Calculated properties

According to r²SCAN, YPt₅Si in P4/mmm has a shear modulus of elasticity of 76 GPa and a Young's modulus (Y) of 204 GPa.
According to G₀W₀@r2SCAN, HgTl₂O in R3m has a theoretical G₀W₀ quasiparticle band gap of 0.78 eV.